First-principles data

1. Heusler TiCo2Al (Fm-3m), Rh substituting for Co, 1 in 16: r²SCAN substitution energy -0.95 eV
2. TiNb2Ga4 (I4/mmm), tungsten incorporated on the titanium sublattice, 1/4 substitution: r²SCAN substitution energy 2.68 eV
3. C54 titanium disilicide (Fddd), vanadium incorporated on the silicon sublattice, 1/24 substitution: r2SCAN+SOC (remark: doubtful: it includes the strain energy of another functional's geometry) substitution energy 1.18 eV
4. C40 chromium disilicide (P6_222), hafnium incorporated on the chromium sublattice, 1/9 substitution: HSE (remark: doubtful: it includes the strain energy of another functional's geometry) substitution energy 0.58 eV
5. NaBa3TaO6 (R-3c), Ge substituting for Ta, 1 in 4: GGA-PBEsol substitution energy 6.45 eV
6. V4AlC2 (Cmcm), selenium incorporated on the carbon sublattice, 1/12 substitution: GAM (remark: doubtful: it includes the strain energy of another functional's geometry) substitution energy 2.56 eV
7. ordered ZrPtS0.5Se3.5 (P3m1), bismuth incorporated on the selenium sublattice (site 3 of 7), 1/21 substitution: rVV10 substitution energy 2.49 eV
8. δ-Al3Ni2 (P-3m1), Mo substituting for Ni, 1 in 12: r²SCAN substitution energy 3.18 eV